## HfNbSnS6 in P3m1, Ti dopant on a Hf site, site fraction 1/4
r2SCAN+D3(BJ) results
DOS within ~0.4 eV of EF: 0.264 states/eV per atom

## CsCl-type AgLi
AM05 results
DOS within ~0.4 eV of EF: 0.266 states/eV per atom

## LaPt3Si in Pmm2, Ga dopant on a Si site, site fraction 1/6
PBEsol results
remark: doubtful: it relaxed to a cell whose proportions differ from the given one's by over 8%
DOS within ~0.4 eV of EF: 0.468 states/eV per atom

## Zr4Ge3Sn in P3m1, under +2.4% of biaxial strain in the (0001) plane (on the ordered crystal's own axes)
PBE results
DOS within ~0.4 eV of EF: 0.765 states/eV per atom

## ω-tungsten diboride, Ta dopant on a W site, x_Ta = 8.33%
PW91 results
remark: doubtful: the average over energy may be far from the value at the Fermi level itself, and can even change the other way
DOS within ~0.4 eV of EF: 0.286 states/eV per atom

## lanthanum dicarbide (LaC2) in Fmmm
PBEsol results
DOS within ~0.4 eV of EF: 0.337 states/eV per atom
G_Hill: 36.15 GPa
Hill-averaged Young's modulus: 96.98 GPa
isotropic Poisson ratio (VRH): 0.341
isotropic aggregate VP: 5.237 km s⁻¹
transverse wave speed cT in a polycrystalline solid: 2.570 km s⁻¹

## Pt5Ni3Ge2Si6 in Pm, neutral Ni vacancy (site 2 of 3), 32-atom cell
r²SCAN results
DOS within ~0.4 eV of EF: 0.288 states/eV per atom

## TiNb2MoSi8 in C222, Bi dopant on a Si site (next to 1 Mo, 2 Nb, 9 Si and 2 Ti), x_Bi = 6.25%
PBE results
DOS within ~0.4 eV of EF: 0.395 states/eV per atom

## Sn4SiGe3 in P3m1, under +3% of biaxial strain in the (0001) plane (on the ordered crystal's own axes)
r²SCAN results
DOS within ~0.4 eV of EF: 0.105 states/eV per atom

## GaAl5N4As2 in P3m1
PBE results
DOS within ~0.4 eV of EF: 0.127 states/eV per atom

## Nb2CSn MAX phase in P63/mmc, neutral C vacancy, periodic cell with 32 atoms
SCAN results
DOS within ~0.4 eV of EF: 0.476 states/eV per atom

## LaRu2P2 in I4/mmm
PBE results
DOS within ~0.4 eV of EF: 0.503 states/eV per atom

## TiTaSi4 in P-1, Ge substituting for Si (next to 4 Si, 3 Ta and 1 Ti), 1 in 24
PBE results
DOS within ~0.4 eV of EF: 0.424 states/eV per atom

## SnPbFeTaO6 in F-43m
PBEsol results
remark: not the ground state
DOS within ~0.4 eV of EF: 0.178 states/eV per atom
degree of spin polarisation around EF: -6.03 %
max. atomic spin moment ms: 3.961 μB

## ZrSeTe in P3m1
r2SCAN+D3(BJ) results
DOS within ~0.4 eV of EF: 0.141 states/eV per atom

## TiNbC2 in P4/mmm
rVV10 results
DOS within ~0.4 eV of EF: 0.311 states/eV per atom

## PdNiGe2 in Pmn21, (100)-oriented surface, t_film = 5.3 Å
PBE results
DOS within ~0.4 eV of EF: 0.494 states/eV per atom

## copper gallium diselenide (CuGaSe2) in P3m1
PBE+D3(BJ) results
DOS within ~0.4 eV of EF: 0.201 states/eV per atom

## VWCrN3 in P3m1, C dopant on a N site (next to 3 Cr and 3 W), x_C = 8.33%
PBEsol results
DOS within ~0.4 eV of EF: 0.560 states/eV per atom

## GaInP2 in C2/m
LDA results
DOS within ~0.4 eV of EF: 0.474 states/eV per atom

## TiPdNi2Si4 in Pm
WC results
DOS within ~0.4 eV of EF: 0.549 states/eV per atom

## molybdenum (Mo), substitutional Mn impurity, site fraction 1/32
PBEsol results
DOS within ~0.4 eV of EF: 0.701 states/eV per atom
degree of spin polarisation around EF: 6.75 %
total spin moment ms of the cell: 2.839 μB
max. atomic spin moment ms: 2.537 μB

## Hf2CSn MAX phase in P63/mmc, neutral Hf-on-Sn antisite, 32-atom cell
PBEsol results
DOS within ~0.4 eV of EF: 0.438 states/eV per atom

## Mo3ReTe8 in Pmm2, Sb dopant on a Te site (site 4 of 4), x_Sb = 12.5%
PBE results
DOS within ~0.4 eV of EF: 0.497 states/eV per atom

## NiFe in P4mm, Al substituting for Fe (site 1 of 4), 25% Al
PBE results
DOS within ~0.4 eV of EF: 0.831 states/eV per atom
degree of spin polarisation around EF: -40.45 %
total spin moment ms of the cell: 9.323 μB
max. atomic spin moment ms: 2.692 μB

## Ta3Nb2N5 in Amm2, S substituting for N (site 2 of 5), 10% S
r²SCAN results
DOS within ~0.4 eV of EF: 0.132 states/eV per atom

## RuIrCo3 in Cm, Cu substituting for Ru, 14.3% Cu
PBEsol results
DOS within ~0.4 eV of EF: 1.444 states/eV per atom
degree of spin polarisation around EF: -7.84 %
total spin moment ms of the cell: 19.01 μB
max. atomic spin moment ms: 1.296 μB

## HfZr5N6 in Pmmm, P dopant on a N site (site 4 of 4), site fraction 1/12
AM05 results
DOS within ~0.4 eV of EF: 0.319 states/eV per atom

## ZrVCoSi2 in I-4m2, Ge dopant on a Si site, x_Ge = 25%
r²SCAN results
DOS within ~0.4 eV of EF: 0.540 states/eV per atom
degree of spin polarisation around EF: 33.73 %
total spin moment ms of the cell: 4.967 μB
max. atomic spin moment ms: 1.227 μB

## NbSnS3Se in Cm
optB88-vdW results
DOS within ~0.4 eV of EF: 0.271 states/eV per atom

## W3Mo5N8 in P-6m2, S dopant on a N site (site 4 of 4), x_S = 12.5%
LDA results
DOS within ~0.4 eV of EF: 0.491 states/eV per atom

## C49-titanium disilicide, Ge dopant on a Si site (12-fold site), x_Ge = 5%
PBE results
DOS within ~0.4 eV of EF: 0.285 states/eV per atom